Within r²SCAN, La₃Ir₄Si₄ (Immm) is found to have a L* of 73, a CIELAB a* (+ red, − green) of 3, a b* value of 2 and a C*ab of 3. Within r²SCAN, Nb₂Ru₃Si₂ (R3m) is found to have a ∂Eg/∂p of -3.5 meV/GPa, a computed band gap volume deformation potential of 0.84 eV, a computed volume deformation potential of the minimum direct band gap of 1.84 eV and a B of 237 GPa. V2Ru3Ge (Cmmm) was studied in r²SCAN, where its average volume per atom equals 13.4 Å^3/atom. LaNi₂Al₃ (Cmcm) was studied in r²SCAN, where its per-atom electron population of the occupied La(5d) states equals 2.4, its band center ε_5d − EF of occupied La states equals -2.18 eV, its per-atom electron population of the occupied La(4f) states equals 0.2, its band center ε_4f − EF of occupied La states equals -1.69 eV, its per-atom electron population of the occupied Ni(3d) states equals 8.9 and its band center ε_3d − EF of occupied Ni states equals -2.23 eV. MoCr₂Ge (P4₂/mmc) was studied in r²SCAN, where its abs. cross section per particle volume (small sphere in water, 400–700 nm) equals 11 μm²/μm³ and its abs. cross section per particle volume (small sphere in water, 700–1350 nm) equals 3.9 μm²/μm³. Within r²SCAN, MgIr₄Zn₂Ge (P4/mmm) is found to have a per-atom electron population of the occupied Ir(5d) states of 8.4, a band center ε_5d − EF of occupied Ir states of -2.66 eV, a per-atom electron population of the occupied Zn(3d) states of 10, a band center ε_3d − EF of occupied Zn states of -7.08 eV, a per-atom electron population of the occupied Ge(4s) states of 1.4 and a band center ε_4s − EF of occupied Ge states of -10.15 eV. Cs2Hg3I8 (Cm) was studied in r2SCAN+rVV10, where its stiffness coefficient c46 equals -2.5 GPa. Pd₃Ag₇ (C2/m) was studied in r²SCAN, where its Pd–Ag nearest-neighbor distance equals 2.82 angstrom and its closest Ag–Ag contact distance equals 2.84 angstrom. In₈Se (I4/mmm) was studied in r²SCAN, where its average volume per atom equals 26.5 Å^3/atom. Within r²SCAN, ScHf2NbN4 (P2/m) is found to have a Sc-3d N(EF) per eV per Sc atom of 0.30, a Hf-5d N(EF) per eV per Hf atom of 0.29, a Nb-4d N(EF) per eV per Nb atom of 1.13 and a N-2p N(EF) per eV per N atom of 0.11. Within r²SCAN, ScZrTiAl (P4/nmm) is found to have a principal EFG component Vzz at the Al site of 1.33 ×10²¹ V/m², a (Vxx − Vyy)/Vzz at the Al site of 0.00, an unsigned quadrupole coupling constant (QCC) of Al of 4.72 MHz and a highest Al NQR frequency of 1.41 MHz. La2Ir2In (Immm) was studied in r²SCAN, where its interband imaginary permittivity ε″ at 3 eV equals 17 and its interband imaginary permittivity ε″ at 5 eV equals 8.1.